Compound  Symmetry  Functional  Result
rhombohedral BaNi  R-3m  r2SCAN+rVV10  nearest neighbours (Ni–Ni) 2.41 Å; nearest neighbours (Ba–Ni) 3.17 Å
tetragonal ordered Cd0.5Zn0.5SiAs2  I-4  r²SCAN  nearest neighbours (Si–As) 2.36 Å; nearest neighbours (Zn–As) 2.48 Å; nearest neighbours (Cd–As) 2.61 Å
hexagonal InTaSe2  P-6m2  r²SCAN  nearest neighbours (Ta–Se) 2.59 Å; nearest neighbours (In–Se) 3.01 Å
monoclinic Ba4Mo3O10  C2/m  r2SCAN+U  nearest neighbours (Mo–O) 2.00 Å; nearest neighbours (Ba–O) 2.67 Å
3R-LaCuO2  -  r²SCAN  nearest neighbours (Cu–O) 1.79 Å; nearest neighbours (La–O) 2.45 Å
SrWON2  P1  r²SCAN  nearest neighbours (W–N) 1.77 Å; nearest neighbours (W–O) 1.93 Å; nearest neighbours (Sr–O) 2.54 Å
cubic SrTiO3  -  r²SCAN  nearest neighbours (Ti–O) 1.95 Å; nearest neighbours (Sr–O) 2.76 Å
tetragonal CuGa2AsSe2  I-4m2  r²SCAN  nearest neighbours (Cu–Se) 2.40 Å; nearest neighbours (Ga–As) 2.44 Å
monoclinic Ni2CoSe4  C2/m  r²SCAN  nearest neighbours (Ni–Se) 2.39 Å; nearest neighbours (Co–Se) 2.42 Å
hexagonal YbCuSi  P63/mmc  r²SCAN  nearest neighbours (Cu–Si) 2.34 Å; nearest neighbours (Yb–Cu) 3.05 Å
rhombohedral ordered LiSn0.5Ge0.5Cl3  R3  r2SCAN+rVV10  nearest neighbours (Ge–Cl) 2.41 Å; nearest neighbours (Li–Cl) 2.41 Å; nearest neighbours (Sn–Cl) 2.60 Å
rhombohedral SrRu2O8  R-3  r²SCAN  nearest neighbours (Ru–O) 1.72 Å; nearest neighbours (Sr–O) 2.53 Å
monoclinic Ba4PdAg  C2/c  r2SCAN+rVV10  nearest neighbours (Ba–Pd) 3.11 Å; nearest neighbours (Ba–Ag) 3.26 Å
Ta2Mo2O11  R-3m  r2SCAN+rVV10  nearest neighbours (Mo–O) 1.70 Å; nearest neighbours (Ta–O) 1.91 Å
triclinic AgC4NH3I  P-1  r2SCAN+rVV10  nearest neighbours (C–H) 1.08 Å; nearest neighbours (C–N) 1.32 Å; nearest neighbours (Ag–N) 2.30 Å; nearest neighbours (Ag–I) 2.81 Å
tetragonal Ba2RuIrSi2  P-4m2  r2SCAN+rVV10  nearest neighbours (Ir–Si) 2.37 Å; nearest neighbours (Ru–Si) 2.37 Å; nearest neighbours (Ba–Si) 3.39 Å
1T-TaS2  P-3m1  r2SCAN+rVV10  nearest neighbours (Ta–S) 2.47 Å
monoclinic MoAl3  C2/m  r²SCAN  nearest neighbours (Mo–Al) 2.56 Å; nearest neighbours (Al–Al) 2.64 Å
trigonal Gd2PbAt2  P-3m1  r2SCAN+rVV10  nearest neighbours (Gd–Pb) 3.09 Å; nearest neighbours (Gd–At) 3.29 Å
PbNpO2(TeO3)2  C2/m  r2SCAN+rVV10  nearest neighbours (Np–O) 1.80 Å; nearest neighbours (Te–O) 1.84 Å; nearest neighbours (Pb–O) 2.48 Å
monoclinic In2HfI4Cl2  C2/m  r2SCAN+rVV10  nearest neighbours (Hf–Cl) 2.40 Å; nearest neighbours (Hf–I) 2.86 Å; nearest neighbours (In–I) 3.44 Å
EuPdP  P63/mmc  r²SCAN  nearest neighbours (Pd–P) 2.39 Å; nearest neighbours (Eu–Pd) 3.17 Å
monoclinic La3InO3  C2/m  r²SCAN  nearest neighbours (La–O) 2.30 Å; nearest neighbours (In–In) 3.25 Å
tetragonal Sr2YTaO6  I4/m  r²SCAN  nearest neighbours (Ta–O) 1.99 Å; nearest neighbours (Y–O) 2.21 Å; nearest neighbours (Sr–O) 2.61 Å